1. p(2×1)-O/Mo(110) (0.5 ML, threefold hollow), C atom (in C2H6In; bonded to 3 H and In; one of 2 alike) of the adsorbed product of the step InMe3 → InMe2* + Me*, at a coverage of 0.89/nm²: PBEsol ΔSCF on r2SCAN+rVV10 geometries (remark: not checked against measurements; the product may have lower forms) core-level C 1s binding-energy shift (relative to C bonded to 3 H and In in gaseous InMe3, after adding the adsorbate-free surface's work function) -0.16 eV
2. O-precovered Ru(0001) (0.25 ML, hcp sites, 2×2), C atom (bonded to 3 H and C; 2.6 Å above the adsorbate-free surface's top heavy atom; one of 2 alike) of intact adsorbed SiH2(NEt2)2, at a coverage of 0.57/nm²: PBEsol ΔSCF on r2SCAN+rVV10 geometries (remark: not checked against measurements; partly dissociated, with a bond stretched by over 18%; at best metastable, as a reacted form is lower; a bond of the surface opens) core-level C 1s binding-energy shift (relative to C bonded to 3 H and C in gaseous SiH2(NEt2)2, after adding the adsorbate-free surface's work function) -0.51 eV
3. low-cristobalite SiO2 (101) facet terminated by single silanols at 4.9/nm², C atom (in a molecule with no bond to the surface; bonded to 2 H, C and Si) of intact adsorbed Si(nPr)(OMe)3, at a coverage of 0.61/nm²: HSE06 ΔSCF on r2SCAN+rVV10 geometries (remark: not checked against measurements) core-level C 1s binding-energy shift (relative to C bonded to 2 H, C and Si in gaseous Si(nPr)(OMe)3) 0.78 eV
4. amorphous HfO2 bearing 6.7 OH groups per square nanometer, C atom (bonded to 3 H and N; one of 6 alike) of intact adsorbed HfCp(NMe2)3, at a coverage of 0.84/nm²: HSE06 ΔSCF on r2SCAN+rVV10 geometries (remark: not checked against measurements; one small patch, and a learned potential made the glass; at best metastable, as a reacted form is lower; a bond of the surface opens) core-level C 1s binding-energy shift (relative to C bonded to 3 H and N in gaseous HfCp(NMe2)3) -0.53 eV